First-principles data

RPBE//rev-vdW-DF2 predicts that Al(CH3)2Cl on Al/Ni-terminated NiAl(110) with 22.4 preadsorbed Ni atoms per nm² (0.94 nm² surface supercell) (remark: the same calculation in rev-vdW-DF2 missed its lab check on clean surfaces; the surface itself rearranges; the program warned about an electronic state; the layer rearranges into a higher form than its reference, and a lower one may exist) has a ΔE_ads (negative for stable adsorption) of -1.97 eV and a change in adsorption energy relative to the clean surface (positive = weaker binding) of -1.71 eV.